Calculated properties

r2SCAN+rVV10 run on triclinic H12O4HfNbF12 in P-1 (remark: the magnetic order is undecided) finished: magnetic moment per atom = 0.03 μ_B/atom